DFT results

Formula & Symmetry & Case & Method & Remark & Substitution energy E_sub [eV] \\
\hline
tetragonal La10Sn4O3 & I4/mmm & Bi dopant on a Sn site (9-fold site), 1 in every 8 substituted & PET-MAD-S 1.6 (machine-learned potential) & - & -0.38 \\
tetragonal Na2TiGeO5 & P4/nmm & Ga dopant on a Ge site, 1 in every 4 substituted & r2SCAN+D3(BJ)-ATM & - & 2.06 \\
MgZn2-type KAg2 & - & Rb dopant on a K site, 1 in every 12 substituted & HSE & - & 0.23 \\
D019 MoCo3 & P63/mmc & Zr substituting for Co, 1 in 18 & GGA-PBEsol & - & 1.74 \\
SrHfB2C2 & P-3m1 & O substituting for C, 1 in 8 & GGA-PBEsol & - & -0.36 \\
Al7N4P3 & Cm & Se substituting for P (site 3 of 3), 1 in 6 & r2SCAN+D4 & - & 0.52 \\
ordered chalcopyrite ZnSnP2 & - & N dopant on a P site, 1 in every 16 substituted & SG4 & doubtful: it includes the strain energy of another functional's geometry & 1.05 \\
monoclinic NaTl3Cu4Te2O12 & C2/m & Sb dopant on a Cu site, 1 in every 8 substituted & HSE & not the ground state; doubtful: it includes the strain energy of another functional's geometry & 1.32 \\
orthorhombic Ru3Al2B2 & Cmmm & Ga dopant on an Al site, 1 in every 10 substituted & MS-B86bl & doubtful: it includes the strain energy of another functional's geometry & 0.85 \\
rhombohedral Au8Al3 & R-3c & Si dopant on an Al site (site 3 of 3), 1 in every 12 substituted & vdW-DF-cx & doubtful: it includes the strain energy of another functional's geometry & 1.59 \\
BaHf3N4 & P63/mmc & Ti substituting for Hf (site 2 of 2), 1 in 18 & GGA-PBEsol & - & 0.59 \\
monoclinic LiSn2BiSe4 & P2/m & Hf dopant on a Bi site, 1 in every 4 substituted & r²SCAN & - & -2.21 \\
tetragonal Sc2RuAgC & P4/mmm & Fe dopant on a Ru site, 1 in every 6 substituted & GAM & doubtful: it includes the strain energy of another functional's geometry & 0.77 \\
CsCl-type PdIn & - & Mg dopant on an In site, 1 in every 16 substituted & GGA-PBEsol & - & -0.75 \\
orthorhombic HfWSi & Pnma & Ni dopant on a Si site, 1 in every 8 substituted & r²SCAN & - & 1.34 \\
hexagonal Mg15Sb & P-6m2 & Cu dopant on a Mg site (site 2 of 5), 1 in every 45 substituted & mBEEF & doubtful: it includes the strain energy of another functional's geometry & 0.08 \\
monoclinic Y4GeBi2Te & P2/m & I dopant on a Te site, 1 in every 4 substituted & GGA-PBEsol & - & 0.61 \\
α-AgGaO2 & R-3m & H dopant on an O site, 1 in every 14 substituted & PBEsol+D3(BJ) & doubtful: it includes the strain energy of another functional's geometry & 3.98 \\
orthorhombic CuTa2O6 & Imm2 & Nb dopant on a Ta site, 1 in every 8 substituted & WC & doubtful: it includes the strain energy of another functional's geometry & 1.13 \\
trigonal NbGe2 & P3_212 & Pt dopant on a Ge site, 1 in every 18 substituted & HSE & - & 0.15 \\
rhombohedral ZnMn3O7 & R-3 & Li dopant on a Zn site, 1 in every 4 substituted & vdW-DF-cx & not the ground state; doubtful: it includes the strain energy of another functional's geometry & -0.21 \\
rhombohedral SrRhZnIn & R3m & Pt dopant on a Rh site, 1 in every 8 substituted & r2SCAN+SOC & doubtful: it includes the strain energy of another functional's geometry & -0.80 \\
φ-AgIn2 & I4/mcm & Hf dopant on an Ag site, 1 in every 8 substituted & GGA-PBEsol & - & 0.39 \\
rhombohedral In3AlAs4 & R-3m & Sb dopant on an In site (site 2 of 2), 1 in every 12 substituted & GGA-PBEsol & - & 0.15 \\